First-principles data

When AgGa2AsSeS in C222_1, No. 20 is calculated with PBEsol, the formation energy per atom is -0.39 eV per atom. We ran MACE-MPA-0 (machine-learned potential) on LaC8 in P6/mmm, No. 191 and found that its formation energy per atom is -0.18 eV per atom. We ran LDA on ordered Bi2S0.5Te2.5 in Cm, No. 8 (remark: doubtful: it includes the strain energy of another functional's geometry) and found that its formation energy per atom is -0.21 eV per atom. We ran HSE06 on Al2SiS in I-42d and found that its formation energy per atom is -0.43 eV per atom. When K2NbBr2I4 in C2/m, No. 12 is calculated with r2SCAN, the formation energy per atom is -1.33 eV per atom. When BaCaZnAs2 in Cmc2_1, No. 36 is calculated with HSE06, the formation energy per atom is -1.15 eV per atom. When CaLaZn in I4mm is calculated with PBEsol, the formation energy per atom is -0.15 eV per atom. When ScHfAu4 in C2/m, No. 12 is calculated with r²SCAN+SOC (remark: doubtful: it includes the strain energy of another functional's geometry), the formation energy per atom is -0.80 eV per atom.